First-principles data

## ordered CoGa0.5Al0.5 [Fm-3m]
r²SCAN results
remark: without LO-TO splitting
top optical phonon: 347 cm⁻¹

## gadolinium digermanate (Gd2Ge2O7) [P41212]
r²SCAN results
rms displacement along one axis at 0 K (Gd): 0.031 Å
rms displacement along one axis at 0 K (Ge): 0.035 Å
rms displacement along one axis at 0 K (O): 0.059 Å

## Ag4ZrSe4 [I-42m]
r2SCAN+rVV10 and r2SCAN results
strongest infrared line: 269 cm-1
strongest infrared line's intensity: 354 km/mol
total infrared intensity: 682 km/mol
highest polar longitudinal frequency: 279 cm-1

## ordered Ba0.25Sr0.75O [Cmmm]
r²SCAN results
compliances at 0 K (S11): 7.89 1/TPa
compliances at 0 K (S22): 7.23 1/TPa
compliances at 0 K (S33): 8.02 1/TPa
compliances at 0 K (S12): -1.67 1/TPa
compliances at 0 K (S13): -2.40 1/TPa
compliances at 0 K (S23): -1.68 1/TPa